Simulation summary

DD-RSH-CAM gives tetragonal perovskite MnKF₃ (space group I4/mcm) (remark: not the ground state) a calculated energy band gap of 8.1 eV. HSE06 predicts that the (010) surface of Sc2PtSn (space group P21/m) (6.6 Å film) (remark: doubtful: it includes the strain energy of another functional's geometry) has a surface energy γ of 1.4 J/m^2. MS-PBEl gives a neutral missing Pd atom (V_Pd) (site 2 of 3) in monoclinic Al₆AuPd₅ (space group P2/m) (24-atom cell, chemical potentials of the pure elements) (remark: doubtful: it includes the strain energy of another functional's geometry) an E_form of 2.0 eV. MS-PBEl gives a substitutional Mn impurity at the Ti site (Mn_Ti) in rhombohedral TiInTl₂Cl₆ (space group R3̄) (1 of 4 replaced) a calculated largest Eg near the Fermi energy of 0.476 eV and a calculated energy gap between occupied and unoccupied states of 0.000 eV. PBEsol predicts that the tetragonal AuPt₂Fe(110) surface (space group P4/mmm) (film 7.8 angstroms in thickness) has a mean distance to the closest neighbouring atom of 2.617 Å, a slab thickness between the outermost nuclei of 6.163 Å and a smallest interatomic separation of 2.521 Å. HSE06 predicts that a neutral B interstitial (Bᵢ) in tetragonal SnRhSr (space group P4/nmm) (24-atom cell, chemical potentials of the pure elements) (remark: doubtful: it includes the strain energy of another functional's geometry) has an E_form of 1.1 eV. HSE06 predicts that a substitutional Zn impurity at the Mn site (Zn_Mn) in τ-AlMn (1 of 16 replaced) has a DOS near EF (about ±0.4 eV) of 0.366 states/eV per atom, a spin polarization near the Fermi level of -35.79 %, a cell spin magnetic moment of 54.38 μB and a highest spin moment of any atom of 4.021 μB. GAM gives the rhombohedral Ga₄BP₄Sb(112̄0) surface (space group R3m) (film 7.6 angstroms in thickness) a valence band maximum below the vacuum level of 4.8 eV. r2SCAN gives tetragonal Zn₄Ni₂Y (space group P4₂/mnm) an E_f of -0.3 eV/atom. PBEsol predicts that a substitutional Cd impurity at the Au site (Cd_Au) in monoclinic Sn₂Pd₃Au₂ (space group C2/m) (1 of 8 replaced) has a ΔE_sub of -0.1 eV. r2SCAN predicts that cubic AgMgSr₂ (space group Fm3̄m) has an a of 8.090 Å. r2SCAN predicts that cubic Na₆TeSeH₂ (space group Fm3̄m) has a harmonic mean of the directional hole effective masses of 0.995 m_0, a modulus of rigidity (Hill average) of 21.96 GPa, an E_Hill of 52.04 GPa, a highest zone-center phonon frequency of the computed cell of 842.0 cm-1, a ΔH_mix relative to Na₃TeH (Pm3̄m) and Na₃SeH (Pm3̄m) of 7.819 meV/atom and a Poisson's ratio (Hill) of 0.185. PBEsol predicts that the rhombohedral MoV₄(0001) surface (space group R3̄m) (film 17.4 angstroms in thickness) has an electron work function of 3.9 eV. WC predicts that the monoclinic Zn₃CdMgTe₅(010) surface (space group Cm) (film 4.4 angstroms in thickness) has a valence band maximum below the vacuum level of 5.6 eV. MACE-MPA-0+D3(BJ) (machine-learned potential) predicts that trigonal InHgTeI (space group P3m1) has an elastic modulus C44 of 8.62 GPa and a Poisson's ratio (Hill) of 0.273. PET-OMAD-S (machine-learned potential) gives the monoclinic HgAg₂GeS₃Te(010) surface (space group Cm) (film 4.0 angstroms in thickness) a surface energy γ of 0.4 J/m^2. r2SCAN predicts that the tetragonal Ag₃IrY₄(110) surface (space group P4/mmm) (film 9.9 angstroms in thickness) has a DOS near EF (about ±0.2 eV) of 0.720 states/eV per atom. HSE06 predicts that Ga7AlP6As2 (space group Cmm2) has an a of 7.806 Å, a b of 7.806 Å and a length of lattice vector c of 11.04 Å. PET-OMat-S (machine-learned potential) gives tetragonal Ag₄PdCa₅ (space group P4/mmm) an average volume per atom of 25 A^3/atom. SOGGA predicts that PdPt3Ge2 (space group Pmc21) has an E_f of -0.5 eV/atom. PBEsol predicts that the tetragonal PtBaGe₃(100) surface (space group I4mm) (film 4.6 angstroms in thickness) has a DOS near EF (about ±0.2 eV) of 0.697 states/eV per atom. HSE06 gives the (10-10) surface of Ba5Ca (space group P-62m) (19.1 Å film) (remark: doubtful: it includes the strain energy of another functional's geometry) a surface energy γ of 0.3 J/m^2. r2SCAN predicts that a neutral O vacancy in SrHfO3 (space group R-3c) (30-atom cell, from the pure elements) (remark: doubtful) has an E_form of 7.0 eV. SevenNet-0 (machine-learned potential) predicts that monoclinic Co₂Fe₄Ti₇ (space group C2/m) has a bulk modulus B0 of 132 GPa.